yttrium iridium platinum silicide YIrPtSi2 (P4/nmm); HSE; density of states within about 0.4 eV of the Fermi level 0.254 states/eV per atom
intermetallic BaZn2Bi2(100) surface (I4/mmm), 10.0 Å slab; r2SCAN+D3(BJ)-ATM; density of states within about 0.2 eV of the Fermi level 0.208 states/eV per atom
calcium zinc germanide Ca3Zn2Ge4 (C2/m), (010) surface plane, 6.3 Å slab; r²SCAN; density of states within about 0.2 eV of the Fermi level 0.481 states/eV per atom
rubidium copper bismuth antimonide Rb5CuBiSb (R3m); GGA-PBEsol; longitudinal speed of sound in a polycrystal 2.201 km/s; transverse speed of sound in a polycrystal 1.055 km/s; elastic Debye temperature 103.5 K
magnesium manganese oxide Mg2MnO3 (Immm), gold-for-manganese substitution, on 1 of 6 sublattice sites; r²SCAN; lattice constant a 3.024 Å; lattice constant b 4.316 Å; lattice constant c 9.185 Å; mean distance from the doped site to its 6 nearest neighbours 2.378 Å; change in volume per atom 1.621 %
MgZn2CrN4 (Pmn21); LC-ωPBE; calculated widest gap near the Fermi level 7.069 eV; calculated gap between filled and empty levels 7.069 eV
Zr8Al2C3N3 (P-3m1); r²SCAN; lattice constant a 3.299 Å; lattice constant c 25.03 Å
calcium copper fluoride CaCuF5 (C2/c); Hartree-Fock (remark: not the ground state); largest spin moment on one atom 1.779 μB
sodium indium bromide Na4InBr5 (I4/m); HSE; calculated smallest direct gap 3.382 eV
LaY5Ta2O14 (C2/m), far pair; r2SCAN+SOC; calculated widest gap near the Fermi level 4.090 eV; calculated gap between filled and empty levels 4.090 eV
CaFePN (P4/nmm); HSE; density of states within about 0.4 eV of the Fermi level 0.208 states/eV per atom
GeSi3C(11-20) surface (R-3m), 7.2 Å slab; LDA; density of states within about 0.2 eV of the Fermi level 0.271 states/eV per atom